Compound & Space group & Case & Theory & Remark & Result \\
\hline
alpha-Al$_2$O$_3$ & - & Al-site vanadium, spin state with total moment 1 μB for defect charge +1 and 2 μB for defect charge 0 & HSE06 & - & (0/1+) thermodynamic transition level above the valence band edge 2.68 eV; (0/1+) thermodynamic transition level below the conduction band edge 5.44 eV \\
cubic Al3 In1 P4 & P-43m & point defect $\mathrm{Ni_{In}}$, chemically ordered alloy & r2SCAN with HSE06 band edges & less sure for a partly filled d or f shell; the host's gap may be too narrow; this method missed its lab check & (1−/0) thermodynamic transition level above the valence band edge 1.01 eV; (1−/0) thermodynamic transition level below the conduction band edge 1.40 eV \\
MgZn$_{7}$Se$_{8}$ (magnesium zinc selenide) & F-43m & substitutional potassium on the zinc site, chemically ordered alloy, 4b site, 4 Se neighbors, mean bond length 2.47 Å & DD-RSH-CAM & a lower state may be missing; this method missed its lab check & (0/1+) thermodynamic transition level above the valence band edge 0.52 eV; (0/1+) thermodynamic transition level below the conduction band edge 2.68 eV; (1−/0) thermodynamic transition level above the valence band edge 0.84 eV; (1−/0) thermodynamic transition level below the conduction band edge 2.36 eV \\
monoclinic HfO$_2$ & - & $\mathrm{Sn_{Hf}}$–$\mathrm{C_{O}}$, O site type: 3 × Hf at mean 2.08 Å, spin polarization 2 μB at q = 0 and 1 μB at q = -1, metastable minimum used for q = -1 & r2SCAN & one charge is never the lowest (negative U); the spin is unsure; this method missed its lab check & (1−/0) thermodynamic transition level above the valence band edge 2.39 eV; (1−/0) thermodynamic transition level below the conduction band edge 2.19 eV \\